amorphous HfO2 with 6.7 OH per nm², surface O atom (bonded to H and Hf, and to Hf of the adsorbate; donating an H bond to O; 2.7 Å below the adsorbate-free surface's top heavy atom) beside the adsorbed product of the step O-H* + O-HfCl3* → (O)2HfCl2* + HCl (earlier: HfCl4 binds at O-H and loses Cl as HCl), coverage 0.84 per nm²
functional: r²SCAN+rVV10
remark: one small patch, and a learned potential made the glass; the product may have lower forms
bond length d(O-H): 0.97 Å
bond length d(O-Hf): 2.29 Å
surface–adsorbate O–Hf bond length: 2.07 Å
r(H···O) as hydrogen-bond donor: 2.02 Å